Calculated properties

Si, nearest-neighbor Al$_\text{Si}$–Pt$_\text{Si}$ pair, charge 0, spin 1/2, about C1 symmetry, nucleus: Si with 1 Pt at 2.34 Å and 3 Si at 2.34 to 2.39 Å, 4.02 Å from the atom with the most spin / r²SCAN on HSE06 geometries (remark: the isotropic part lacks core polarization) / Fermi-contact hyperfine coupling a for silicon-29 -26.3 MHz / axial spin-dipolar term b of the ²⁹Si A-tensor (A∥ = a$_{iso}$ + 2b) -8.44 MHz